First-principles data

According to HSE06 ΔSCF, a Si atom (bonded to 3 O at 1.61 to 1.62 Å and 1 C at 1.88 Å; 1.2 Å into the amorphous SiO2 from the interface at the C face (000-1) of 4H-SiC) in a stack of 4H-SiC with SiO2 films on its polar faces (remark: atoms' shifts narrowly missed their lab check; one small model of the interface; the frozen core made Si's shifts 12% too large in test molecules; includes this model's interface dipole) has a ΔBE(Si 2p) vs. the 4H-SiC interior mean of 1.75 eV. At the HSE06 (partly with r2SCAN force constants) + T-matrix and Boltzmann transport level, Si at the Sn position in tetragonal rutile tin dioxide (direction-averaged, at a neutral defect density of 1e20 cm^-3) (remark: the same calculation in r2SCAN missed its lab check) shows a κL (300 K, defect mass perturbation only) of 41.4 W m-1 K-1 and a κ_lat at 300 K with the defect modeled as a pure force-constant perturbation of 40.7 W m-1 K-1. According to HSE06 + Boltzmann transport with a constant mean free path, Mg3Au (P-3c1, #165) (r²SCAN geometry) (remark: the same calculation in r2SCAN missed its lab check) has an effective carrier density derived from the magnitude of the averaged Hall coefficient at 295 K of 4.45 ×10²² cm⁻³ and a ratio of Hall mobility to mean free path (in nm) at 295 K of 0.878 cm2/V·s. According to HSE06, an added F atom (bonded to 1 Si at 1.66 Å; 0.9 Å into the Si from the interface) at a regular Si-Si bond with added F (charge +1; 1.2 Å into the Si from the interface) in a stack of model of the nitrided Si(001)–SiO2 interface (remark: one small model of the interface) has a ground-state IAO charge of F of -0.52 e. According to r2SCAN, an O atom (bonded to 2 In and 2 Ga; to 1 In and 2 Ga without the defect; 3.78 Å from the defect) at an O vacancy (charge +2; the missing O was bonded to 1 In, 1 Ga and 1 Zn; nearest metals In at 2.2 Å, Ga at 2.4 Å, Zn at 2.7 Å, Zn at 2.8 Å and In at 3.2 Å) in a-InGaZnO4 (remark: not checked against measurements; a learned potential made the glass; without the cell's charged background, about 0.2 eV higher per unit of positive charge; with the core hole its sign may differ) has an initial-state oxygen 1s core-electron binding energy minus its mean value in the film without defects of 0.15 eV and an initial-state oxygen 1s core-electron binding energy minus that of the same atom without the defect of 0.50 eV. According to optB88-vdW//r2SCAN+rVV10, the reaction MoOCl4 → MoOCl3* + Cl* at a full inhibitor layer of butanal (bound by butanal → C4H7O* + ½ H2; 4.0 per nm²) on bare W(110) (1.48 nm² cell) (remark: not checked against measurements; a product has no bond to the surface, and might desorb; the inhibitors move aside, over an unknown barrier) has a reaction energy to the adsorbed products, relative to the separated reactants of -1.66 eV. According to r2SCAN-D4//PBE0-D3(BJ), the gas-phase reaction ZrEt(OMe)3 → ZrH(OMe)3 + C2H4 (remark: not checked against measurements) has an enthalpy of activation, ΔH‡, at T = 298 K for one step of 127.1 kJ/mol. At the r2SCAN ΔSCF on HSE06 geometries level, the mean line of the regular Si atoms inside the amorphous SiO2 in a stack of slab of GaN with SiO2-covered polar faces (remark: one small model of the interface) shows a Si 2p line position on the binding-energy scale (GaN VBM at zero, calibrated to one measured line) of 101.21 eV. According to r2SCAN+rVV10, AlMe2Cl adsorbed on hydroxylated monoclinic ZrO2(-111), with 4.5 bridging OH per nm² (coverage 0.75 per nm², intact) (remark: partly dissociated, with a bond stretched by over 18%; a bond of the surface opens) has an E_def(surface) of 1.21 eV, a deformation energy of the adsorbate of 2.15 eV, an adsorbate-surface interaction energy E_int at the adsorbed geometry of -6.20 eV and an adsorption energy contribution from nonlocal vdW correlation of -0.47 eV. At the r2SCAN+rVV10 level, HCl/a-HfO2 (coverage 0.8 nm⁻², clean starting surface) (1.20 nm² surface cell) (remark: from a provisional projection; one patch of a glass that a learned potential made) shows an ICOHP_avg,before of retained Hf–O back bonds for surface Hf that ends up bonded to 1 added Cl of -5.54 eV and a post-modification mean ICOHP of surviving back bonds to O at surface Hf bonded to 1 added Cl of -4.60 eV. According to HSE06, O on As's site next to a vacancy of Ga in zinc-blende GaAs (F-43m) (charge -1, spin 1/2, about Cs symmetry, nucleus: Ga with 4 As at 2.43 to 2.48 Å, 2.43 Å from the atom with the most spin, mean of 2 alike) (remark: rough, as it's sensitive to the k-mesh; the isotropic part lacks core polarization) has a Fermi contact term for ⁶⁹Ga of -34.4 MHz and a ⁶⁹Ga anisotropic hyperfine parameter b (A∥ = a + 2b) of 2.28 MHz. According to transition-state theory on ωB97M-V//r2SCAN+rVV10, the reaction O-H* + TiBr4 → O-TiBr3* + HBr on OH-terminated amorphous SiO2 (4.1 OH nm⁻²) (at a gas pressure of 10 Pa, in a 1.45 nm² simulation cell) (remark: r2SCAN+rVV10 missed its lab check on sticking probabilities; a higher saddle may lie on the way; a lower path may exist; one patch of a glass that a learned potential made; the adsorbed and transition states count from slightly different forms of the surface; the slab has a lower form) has an Arrhenius activation energy of the reaction from the adsorbed state at 250 °C of 0.49 eV and a common logarithm of the forward reaction rate coefficient (per second, from the adsorbed state) at 250 °C of 7.8.